First-principles data

Cs2MgZnSb2 (space group #72)
functional: r2SCAN+rVV10
mean atomic volume: 34.0 Å3/atom

EuMg2Al2N4 (space group #8)
functional: r2SCAN
mean atomic volume: 12.2 Å3/atom